Calculated properties

1. NiCu5 [#164], (11-20) facet, 3.8 Å thick layer: WC (remark: doubtful) density of states within about 0.2 eV of the Fermi level 0.540 states/eV per atom
2. CrZrCN [#160], (11-20) facet, 4.7 Å thick layer: DFT (LDA) (remark: not the ground state) density of states within about 0.2 eV of the Fermi level 0.512 states/eV per atom, spin polarisation near the Fermi level 12.62 %, largest spin moment on one atom 2.015 μB
3. Zr2TiVC4 [#160], (11-20) facet, 6.3 Å thick layer: DFT-PBEsol density of states within about 0.2 eV of the Fermi level 0.452 states/eV per atom
4. Au3CuIn [#14], (001) facet, 8.3 Å thick layer: DFT (r2SCAN) (remark: doubtful) density of states within about 0.2 eV of the Fermi level 0.348 states/eV per atom
5. YB2C2 [I4/mcm], (101) surface, 10.6 Å film: hybrid DFT (HSE06) density of states within about 0.2 eV of the Fermi level 0.152 states/eV per atom
6. MgTi4N5 [#71], (010) facet, 6.3 Å thick layer: r2SCAN+rVV10 density of states within about 0.2 eV of the Fermi level 0.290 states/eV per atom
7. Ra2LaOsO6 [Fm-3m], (110) surface, 12.2 Å film: TM (remark: not the ground state) density of states within about 0.2 eV of the Fermi level 0.230 states/eV per atom, spin polarisation near the Fermi level 3.83 %, largest spin moment on one atom 1.935 μB
8. Hf4VC5 [I4/mmm], (001) surface, 11.2 Å film: rev-vdW-DF2 density of states within about 0.2 eV of the Fermi level 0.273 states/eV per atom
9. BaFeP [#129]: BEEF-vdW density of states within about 0.2 eV of the Fermi level 0.783 states/eV per atom
10. CaPd2Au4 [I4/mmm], (101) surface, 8.4 Å film: hybrid DFT (HSE06) (remark: doubtful) density of states within about 0.2 eV of the Fermi level 0.231 states/eV per atom
11. Au2Al [#141], (001) facet, 11.4 Å thick layer: v2-sregTM density of states within about 0.2 eV of the Fermi level 0.284 states/eV per atom
12. GdCu2Ge2 [#139]: hybrid DFT (HSE06) density of states within about 0.2 eV of the Fermi level 0.191 states/eV per atom, spin polarisation near the Fermi level -2.10 %, largest spin moment on one atom 7.110 μB
13. Cd4FeOSe4 [#82], (100) facet, 13.6 Å thick layer: DFT (r2SCAN) (remark: doubtful) density of states within about 0.2 eV of the Fermi level 0.167 states/eV per atom
14. MgY3Ir3Zn2 [#38], (010) facet, 18.3 Å thick layer: hybrid DFT (HSE06) density of states within about 0.2 eV of the Fermi level 0.349 states/eV per atom
15. Mg2Y3 [P4/mmm]: BEEF-vdW density of states within about 0.2 eV of the Fermi level 1.355 states/eV per atom
16. HfVS2Se2 [#8]: PBEsol+SOC density of states within about 0.2 eV of the Fermi level 0.507 states/eV per atom, largest spin moment on one atom 1.143 μB, largest orbital moment on one atom, in size 0.020 μB
17. NbWB [#63], (100) facet, 4.9 Å thick layer: DFT (r2SCAN) density of states within about 0.2 eV of the Fermi level 0.761 states/eV per atom
18. Hf2Sb [#139], (001) facet, 18.9 Å thick layer: HLE17 density of states within about 0.2 eV of the Fermi level 1.162 states/eV per atom
19. ScInAl, slab model of the (11-20) surface, approx. thickness 14 Å, Ga instead of the outermost Al: DFT-PBEsol density of states within about 0.2 eV of the Fermi level 0.518 states/eV per atom
20. HfNb3CN2 [#44], (100) facet, 11.0 Å thick layer: N12 density of states within about 0.2 eV of the Fermi level 0.530 states/eV per atom
21. HfVGe [#129]: DFT (r2SCAN) density of states within about 0.2 eV of the Fermi level 0.391 states/eV per atom
22. Hf4GePN2 [P-6m2], (11-20) surface, 6.6 Å film: DFT-PBEsol density of states within about 0.2 eV of the Fermi level 0.526 states/eV per atom
23. MnCoGe [P63/mmc], (10-10) surface, 13.9 Å film: hybrid DFT (HSE06) density of states within about 0.2 eV of the Fermi level 0.317 states/eV per atom, spin polarisation near the Fermi level -2.96 %, largest spin moment on one atom 3.828 μB
24. PbTe2 [#140], (100) facet, 3.4 Å thick layer: MS1 density of states within about 0.2 eV of the Fermi level 0.776 states/eV per atom